First-principles data

monoclinic HfO$_{2}$, hafnium-site rhodium ($\mathrm{Rh_{Hf}}$), charge -2, spin 1/2, about C1 symmetry, nucleus: Rh with 5 O at 2.02 to 2.20 Å, part of the defect and with the most spin by r2SCAN on HSE06 geometries => ∫(ρ↑ − ρ↓) dV over the atom's Voronoi cell 0.810 electrons
4H-SiC, defect pair of silicon-site vanadium and the carbon vacancy, 4H polytype, charge -2, spin 1/2, on the hexagonal site of C and the quasi-cubic site of Si, about Cs symmetry, nucleus: Si with 3 C at 1.91 to 1.92 Å and 1 V at 2.49 Å, 2.49 Å from the atom with the most spin by DD-PBE0 on HSE06 geometries => ∫(ρ↑ − ρ↓) dV over the atom's Voronoi cell -0.044 electrons